Simulation summary

BaSn2Te3 in P-3m1 by r2SCAN+rVV10 → formation energy -0.8 eV/atom